{"formula": "Lu1 N3 W1", "sg": "Pmc21", "xc": "r2SCAN+rVV10", "total magnetic moment per atom [μ_B/atom]": 0.00}
{"formula": "Rh3 Sm7", "sg": "P63mc", "xc": "r2SCAN", "remark": "4f moments left out; the magnetic order is undecided", "site magnetic moment (max.) [Bohr magnetons]": 0.05, "magnetization [T]": 0.02, "abs((N_↑ − N_↓)/(N_↑ + N_↓)) at EF [%]": 11}
{"formula": "H1 Ta2", "sg": "P42/mmc", "xc": "r2SCAN", "mean atomic volume [Å³ per atom]": 13.1}
{"formula": "Ba2LuNbO6", "sg": "Fm-3m", "xc": "r2SCAN", "enthalpy of formation [eV atom⁻¹]": -3.41}
{"formula": "Ag2 K1 Rb1 Te2", "sg": "P4mm", "xc": "HSEsol", "mean atomic volume [Å³ per atom]": 30.8}
{"formula": "Be1 Fe1 Ni3 Si3", "sg": "R3", "xc": "PBE", "mean atomic volume [Å³ per atom]": 10.7}
{"formula": "Al1 B1 Ba1 O4", "sg": "Pna21", "xc": "r2SCAN", "total magnetic moment per atom [μ_B/atom]": 0.00}
{"formula": "Bi9 Ca3 Cu2 Pr6", "sg": "P-3", "xc": "PBE", "remark": "4f moments left out", "total magnetic moment per atom [μ_B/atom]": 0.00}
{"formula": "La4 N7 Nb2", "sg": "P4/mmm", "xc": "r2SCAN", "crystallographic density Dx [g cm⁻³]": 6.72, "ΔE vs. competing phases [meV/atom]": 33, "energy of cohesion [eV atom⁻¹]": 6.30, "total density of states (TDOS) at EF [per eV per atom]": 0.14}
{"formula": "PbSc2Se4", "sg": "R-3m", "xc": "HSE06", "calculated direct gap Eg^dir [eV]": 2.21}
{"formula": "Ca2 Cd2 Pt1 Sr3", "sg": "Fmmm", "xc": "r2SCAN", "crystallographic density Dx [g cm⁻³]": 4.70, "ΔE vs. competing phases [meV/atom]": 59, "energy of cohesion [eV atom⁻¹]": 2.60, "total density of states (TDOS) at EF [per eV per atom]": 0.78}
{"formula": "wurtzite MnS", "xc": "r2SCAN", "calculated energy band gap [eV]": 2.50}